Computed values

At the optB88-vdW//rev-vdW-DF2 level, Ir(C2H4)2(acac) adsorbed on Ir(211) precovered with 4.4 Al per nm² (1.82 nm² cell, acac: acetylacetonate) (remark: the same calculation in rev-vdW-DF2 missed its lab check on clean surfaces; an adsorbed state may be short-lived) shows an E_ad (negative = bound) of -3.60 eV.
At the RPBE//rev-vdW-DF2 level, RuO4 adsorbed on CO-precovered Ru(0001) with 5.9 CO per nm² (surface cell area 1.02 nm²) (remark: the same calculation in rev-vdW-DF2 missed its lab check on clean surfaces; an adsorbed state may be short-lived; it may split as it lands) shows an E_ad (negative = bound) of -1.34 eV.